RaMg2As2 [P-3m1, No. 164] by DFT-HSE06 => calculated E_g^dir 1.79 eV